Crystal; Symmetry; Case; Method; Remark; Result
Ca2HgBr6; C2/m; sheet, 4 layers; DFT (LDA); doubtful; hole mass (harmonic mean over directions) 0.791 m_e
monoclinic Ba2AuS2Cl; C2/m, no. 12; -; DFT-r2SCAN; doubtful: the cells may differ in a second way, such as a distortion that only some of them made, so their differences needn't come from the stated change; hole mass (harmonic mean over directions) 1.801 m_e
monoclinic Cd8S6TeSe; Pm, no. 6; -; SCAN; -; "hole mass (harmonic mean over directions) 0.307 m_e; median energy of the optical transitions 5.553 eV"
monoclinic InGaS2Se; Cm, no. 8; -; r²SCAN+SOC; -; hole mass (harmonic mean over directions) 0.916 m_e